| compound | symmetry | method | lowest optical phonon at the zone centre (negative if imaginary) [cm⁻¹] |
|---|---|---|---|
| ordered Ge0.25Si0.75O2 | Cmmm | rigid-ion Morse (force field) | 192.2 |